Simulation summary

crystal, symmetry, theory, remark, magnetic moment [μB per atom]
SrMg5Pd, Cmcm, DFT (r2SCAN), -, 0.0
Cu5V2O8, P21/c, r²SCAN+U, the magnetic order is undecided, 0.1